Simulation summary

crystal, symmetry, system, theory, remark, result
SnF4, I4/mmm, "sheet, 3 layers", r²SCAN+D3(BJ), -, mean NN distance 1.952 angstrom; thickness between the outermost atoms 11.51 angstrom; mean interlayer d-spacing 3.875 angstrom
rhombohedral RbSbF6(11-20) surface, R-3, 3.9 Å thick film, r2SCAN meta-GGA, -, mean NN distance 2.002 angstrom; slab thickness between the outermost nuclei 2.648 angstrom; minimum nearest-neighbour distance 1.890 angstrom
zinc blende AlN(1 1 0) surface, -, 7.8 Å thick film, DFT (PBE), -, mean NN distance 1.853 angstrom; slab thickness between the outermost nuclei 6.209 angstrom; minimum nearest-neighbour distance 1.796 angstrom
rhombohedral Sc2O3(0001) surface, R-3c, 4.8 Å thick film, DFT (PBE), -, mean NN distance 1.955 angstrom; slab thickness between the outermost nuclei 3.419 angstrom; minimum nearest-neighbour distance 1.916 angstrom
Fe, Fm-3m, "(110) surface, 8.4 Å film", DFT (PBEsol), doubtful, mean NN distance 2.309 angstrom; slab thickness between the outermost nuclei 6.970 angstrom; minimum nearest-neighbour distance 2.277 angstrom
trigonal AlGaNP(11-20) surface, P3m1, 6.9 Å thick film, DFT (PBEsol), -, mean NN distance 1.980 angstrom; slab thickness between the outermost nuclei 6.384 angstrom; minimum nearest-neighbour distance 1.825 angstrom
GeSb2Se4, R-3m, "(11-20) surface, 9.7 Å film", DFT (PBEsol), -, mean NN distance 2.543 angstrom; slab thickness between the outermost nuclei 8.351 angstrom; minimum nearest-neighbour distance 2.339 angstrom
Zr2TiSe6, C2/m, "sheet, 2 layers", r²SCAN+D3(BJ), -, mean NN distance 2.617 angstrom; thickness between the outermost atoms 9.356 angstrom; mean interlayer d-spacing 6.144 angstrom